N on O's site in amorphous InGaZnO4 (cooled at 270 K/ps), mean over sites by DFT (r2SCAN) (remark: a learned potential made the glass; not checked against measurements, and a related check on crystals missed; a single hole may be bound too weakly) → (+/0) defect level below the bottom of the conduction band 0.75 eV, (0/-) defect level below the bottom of the conduction band 0.59 eV, (+/0) defect level above the top of the valence band 0.60 eV, (0/-) defect level above the top of the valence band 0.75 eV